Calculated properties

* PuSnCl5 (P21/m): r²SCAN+rVV10 average QTAIM atomic volume of Pu 19.9 Å3, average QTAIM atomic volume of Sn 22.0 Å3, average QTAIM atomic volume of Cl 29.3 Å3
* tetragonal Sr₂Pt₄GaGe₃ (P4̄m2, No. 115): r2SCAN density of states at the Fermi energy including spin-orbit interaction 0.52 per eV per atom